DFT (r2SCAN) gives CuNi$_3$ [P6$_3$/mmc] a size of the Cu NMR quadrupolar coupling C$_Q$ of 5.69 MHz and a highest pure quadrupole resonance frequency of copper of 2.84 MHz.